Computed values

O vacancy decorated with 2 H near the interface of amorphous HfO2 on amorphous SiO2 (model no. 2), d_int = 1.0 Å (in a-HfO2, from interface #1) by HSE06 (remark: one site in one model; this method missed its lab check) => transition level above valence band of amorphous HfO2 (+2/0) 3.24 eV